Calculated properties

r²SCAN+rVV10 gives Hf(NEtMe)4 adsorbed on chlorinated monoclinic HfO2(-111), with 2.3 terminal Cl and 6.9 bridging Cl per nm² (coverage 0.76 per nm², intact) (remark: not checked against measurements) an adsorption energy, negative when adsorption is favourable of -0.87 eV.

r²SCAN+rVV10//rev-vdW-DF2 gives CH3CH2I on the (0001) surface of ruthenium precovered with 4.9 iodine atoms per nm² (1.02 nm² cell) (remark: the same calculation in rev-vdW-DF2 missed its lab check on clean surfaces) a surface binding energy of the adsorbate, E_b (negative if bound) of -0.88 eV and a ΔE_ads relative to the clean surface (positive = weaker adsorption) of 0.76 eV.

rev-vdW-DF2//r²SCAN+rVV10 gives MgCp2 adsorbed on fluorinated rutile TiO2(110), with 5.2 terminal F and 5.2 bridging F per nm² (coverage 0.87 per nm², intact) (remark: not checked against measurements; partly dissociated, with a bond stretched by over 18%; the gap nearly closes, so it's sensitive to the cell and method; depends on the slab's thickness; the surface is metastable, as it has a lower form) an adsorption energy, negative when adsorption is favourable of -1.57 eV.

ωB97M-V//r²SCAN+rVV10 gives SiH3(NMe2) adsorbed on α-cristobalite SiO2(101) with 4.9 Si-H per nm² (coverage 0.61 per nm², intact) (remark: not checked against measurements) an adsorption energy, negative when adsorption is favourable of -0.39 eV.

rev-vdW-DF2 gives RhF5/RhSi(011) (MnP-type, b < a < c setting, Si-terminated) with 7.6 F/nm² preadsorbed (1.58 nm² cell) (remark: this method missed its lab check on clean surfaces; the surface itself rearranges; the layer rearranges into a higher form than its reference, and a lower one may exist; an adsorbed state may be short-lived; the search may have missed a lower arrangement of the layer) a surface binding energy of the adsorbate, E_b (negative if bound) of -3.95 eV and a ΔE_ads relative to the clean surface (positive = weaker adsorption) of 2.79 eV.

RPBE-D3//r²SCAN+rVV10 predicts that acetylacetone (enol) adsorbed on β-Si3N4(10-10) with 4.5 NH2 and 4.5 NH per nm² (coverage 0.76 per nm², intact) (remark: not checked against measurements; at best metastable, as a reacted form is lower in r2SCAN+rVV10) has an adsorption energy, negative when adsorption is favourable of -0.88 eV.

r²SCAN+rVV10//rev-vdW-DF2 gives Mo(CO)6 on the Si-terminated tetragonal MoSi2(112) surface at an initial Cl coverage of 6.1 atoms/nm² (1.65 nm² cell) (remark: the same calculation in rev-vdW-DF2 missed its lab check on clean surfaces; the surface itself rearranges; the search may have missed a lower arrangement of the layer; may include a further rebuilding of the surface) a surface binding energy of the adsorbate, E_b (negative if bound) of -0.59 eV.

r²SCAN+rVV10//rev-vdW-DF2 predicts that CH2CHCH2-precovered Ir(111) (2.9 CH2CHCH2 per nm²) with adsorbed N2H4 (1.03 nm² cell) (remark: the same calculation in rev-vdW-DF2 missed its lab check on clean surfaces) has a surface binding energy of the adsorbate, E_b (negative if bound) of -1.33 eV and a ΔE_ads relative to the clean surface (positive = weaker adsorption) of 0.67 eV.

r²SCAN+rVV10 predicts that RuO4 adsorbed on Ge(100)-(2×1), with one Cl on each dimer atom (coverage 0.78 per nm², intact) (remark: not checked against measurements; at best metastable, as a reacted form is lower in r2SCAN+rVV10; a bond of the surface opens) has an adsorption energy, negative when adsorption is favourable of -0.87 eV.

optB88-vdW//rev-vdW-DF2 predicts that CuCl adsorbed on θ-CuAl2(101) (Al/Cu-terminated) (remark: the same calculation in rev-vdW-DF2 missed its lab check) has a surface binding energy of the adsorbate, E_b (negative if bound) of -3.44 eV and a formation energy referenced to solid Cu and gas-phase HCl and H2 of -1.42 eV.

rev-vdW-DF2 predicts that the Co(CH2CHCH2)(CO)3/CoSi(100) adsorption system (Co/Si-terminated, 5.1 CH3/nm² preadsorbed) (1.56 nm² cell) (remark: this method missed its lab check on clean surfaces) has a surface binding energy of the adsorbate, E_b (negative if bound) of -1.22 eV.

rev-vdW-DF2//r²SCAN+rVV10 predicts that Zr(NEtMe)4 adsorbed on Si(111), with one Cl on each top Si atom (coverage 0.65 per nm², intact) (remark: not checked against measurements; the gap nearly closes, so it's sensitive to the cell and method) has an adsorption energy, negative when adsorption is favourable of -0.66 eV.

optB88-vdW//rev-vdW-DF2 gives Rh(C2H4)2(acac) adsorbed on Rh(111) precovered with 5.1 C2H5 per nm² (1.57 nm² cell, acac: acetylacetonate) (remark: the same calculation in rev-vdW-DF2 missed its lab check on clean surfaces) a surface binding energy of the adsorbate, E_b (negative if bound) of -0.96 eV.

optB88-vdW//rev-vdW-DF2 gives CoCl2 adsorbed on a silicon-terminated CoSi2(111) slab precovered with 6.3 iodine atoms per nm² (1.12 nm² cell) (remark: the same calculation in rev-vdW-DF2 missed its lab check on clean surfaces; the layer rearranges into a lower form than its reference) a surface binding energy of the adsorbate, E_b (negative if bound) of -2.54 eV and a ΔE_ads relative to the clean surface (positive = weaker adsorption) of 0.83 eV.

RPBE-D3//r²SCAN+rVV10 gives CO2 adsorbed on fluorinated bixbyite Y2O3(111), with 3.1 bridging F per nm² (coverage 0.52 per nm², intact) (remark: not checked against measurements) an adsorption energy, negative when adsorption is favourable of -0.55 eV.

RPBE-D3//r²SCAN+rVV10 predicts that EtSH adsorbed on chlorinated α-Al2O3(0001), with 5.1 terminal Cl and 5.1 bridging OH per nm² (coverage 0.73 per nm², intact) (remark: not checked against measurements) has an adsorption energy, negative when adsorption is favourable of -0.54 eV.

optB88-vdW//rev-vdW-DF2 gives SiF3CH3 adsorbed on Ni/Si-terminated NiSi(010) (axes b < a < c) (remark: the same calculation in rev-vdW-DF2 missed its lab check) a surface binding energy of the adsorbate, E_b (negative if bound) of -0.36 eV and a formation energy w.r.t. CH4(g) + SiH4(g) + HF(g) + H2(g) of -4.38 eV.

rev-vdW-DF2 gives Si2Cl6 adsorbed on a silicon-terminated Mo3Si(110) slab precovered with 14.8 oxygen atoms per nm² (1.35 nm² cell) (remark: this method missed its lab check on clean surfaces; the surface itself rearranges; the layer rearranges into a lower form than its reference; the layer has a lower arrangement that the search missed) a surface binding energy of the adsorbate, E_b (negative if bound) of -0.38 eV.

r²SCAN+rVV10 gives SiMe2(NMe2)2 adsorbed on θ-TaN(0001), with a full layer of NH in the places of the next N (coverage 1.12 per nm², intact) (remark: not checked against measurements; an idealized termination) an adsorption energy, negative when adsorption is favourable of -0.66 eV.

rev-vdW-DF2//r²SCAN+rVV10 predicts that PH3 on GaN(10-10) with NH2 on all top Ga sites and H on all top N sites, one per site (coverage 1.01 per nm², intact) (remark: not checked against measurements) has an adsorption energy, negative when adsorption is favourable of -0.22 eV.

r²SCAN+rVV10//rev-vdW-DF2 gives the AlI3/NiAl(110) adsorption system (Al/Ni-terminated, 8.5 CO/nm² preadsorbed) (0.94 nm² cell) (remark: the same calculation in rev-vdW-DF2 missed its lab check on clean surfaces) a surface binding energy of the adsorbate, E_b (negative if bound) of -0.62 eV.

rev-vdW-DF2 predicts that CH3 adsorbed on Ni-terminated δ-Ni2Si(100) (axes b < a < c) precovered with 5.7 Cl per nm² (1.05 nm² cell) (remark: this method missed its lab check on clean surfaces) has a surface binding energy of the adsorbate, E_b (negative if bound) of -2.23 eV and a ΔE_ads relative to the clean surface (positive = weaker adsorption) of -0.05 eV.

optB88-vdW//rev-vdW-DF2 gives Al(CH3)3 adsorbed on Al/Sc-terminated Al3Sc(111) precovered with 2.5 (MeCp) per nm² (2.03 nm² cell) (remark: the same calculation in rev-vdW-DF2 missed its lab check on clean surfaces; the surface itself rearranges; may include a further rebuilding of the surface) a surface binding energy of the adsorbate, E_b (negative if bound) of -0.79 eV.

r²SCAN+rVV10//rev-vdW-DF2 gives the AlI3/RhAl(110) adsorption system (Al/Rh-terminated, 3.0 PF3/nm² preadsorbed) (1.01 nm² cell) (remark: the same calculation in rev-vdW-DF2 missed its lab check on clean surfaces; a bond is so stretched that an adsorbate may be little more than its pieces; an adsorbed state may be short-lived; it may split as it lands) a surface binding energy of the adsorbate, E_b (negative if bound) of -3.14 eV and a ΔE_ads relative to the clean surface (positive = weaker adsorption) of 0.19 eV.

RPBE//rev-vdW-DF2 gives NH-precovered Mo(110) (9.1 NH per nm²) with adsorbed Mo(C6H6)(CO)3 (1.75 nm² cell) (remark: the same calculation in rev-vdW-DF2 missed its lab check on clean surfaces; the layer rearranges into a lower form than its reference) a surface binding energy of the adsorbate, E_b (negative if bound) of -0.62 eV.

RPBE//rev-vdW-DF2 predicts that the AlCl3/IrAl(110) adsorption system (Al/Ir-terminated, 2.9 PF3/nm² preadsorbed) (1.02 nm² cell) (remark: the same calculation in rev-vdW-DF2 missed its lab check on clean surfaces) has a surface binding energy of the adsorbate, E_b (negative if bound) of -0.54 eV and a ΔE_ads relative to the clean surface (positive = weaker adsorption) of 0.54 eV.

optB88-vdW//rev-vdW-DF2 gives cyclo[CH(SiCl3)CHCHCHCH] in the adsorbed state on the (210) facet of HfSi terminated by silicon (Miller indices for b < c < a) (remark: the same calculation in rev-vdW-DF2 missed its lab check) a surface binding energy of the adsorbate, E_b (negative if bound) of -1.26 eV and a formation energy w.r.t. HCl(g) + SiH4(g) + CH4(g) + H2(g) of 2.06 eV.

rev-vdW-DF2 gives H2O adsorbed on (110)-oriented, Al/Co-terminated CoAl after prior adsorption of 13.2 O atoms per nm² (0.91 nm² cell) (remark: this method missed its lab check on clean surfaces; the surface itself rearranges; the layer rearranges into a higher form than its reference, and a lower one may exist; may include a further rebuilding of the surface) a surface binding energy of the adsorbate, E_b (negative if bound) of -1.61 eV and a ΔE_ads relative to the clean surface (positive = weaker adsorption) of -1.16 eV.

RPBE//rev-vdW-DF2 predicts that AlH(CH3)2 on Al-terminated RuAl(100) with a preadsorbed PF3 density of 1.9 × 10¹⁴ cm⁻² (1.07 nm² cell) (remark: the same calculation in rev-vdW-DF2 missed its lab check on clean surfaces; it may split as it lands) has a surface binding energy of the adsorbate, E_b (negative if bound) of -1.31 eV and a ΔE_ads relative to the clean surface (positive = weaker adsorption) of -0.03 eV.

ωB97M-V//r²SCAN+rVV10 gives PH3 on GaAs(100)-(2×2) capped by As-S mixed dimers (coverage 0.78 per nm², intact) (remark: not checked against measurements; a bond of the surface opens) an adsorption energy, negative when adsorption is favourable of -0.39 eV.

optB88-vdW//rev-vdW-DF2 predicts that Ta(CH3)3Cl2 adsorbed on a silicon-terminated TaSi2(10-12) slab precovered with 7.9 chlorine atoms per nm² (1.53 nm² cell) (remark: the same calculation in rev-vdW-DF2 missed its lab check on clean surfaces; the surface itself rearranges; the layer rearranges into a lower form than its reference; may include a further rebuilding of the surface) has a surface binding energy of the adsorbate, E_b (negative if bound) of -0.58 eV.

optB88-vdW//rev-vdW-DF2 gives SiCl2 on Si-precovered (14.4 Si/nm²) Ru/Si-terminated CsCl-type RuSi(110) (0.97 nm² cell) (remark: the same calculation in rev-vdW-DF2 missed its lab check on clean surfaces; the surface itself rearranges) a surface binding energy of the adsorbate, E_b (negative if bound) of -1.88 eV and a ΔE_ads relative to the clean surface (positive = weaker adsorption) of 0.60 eV.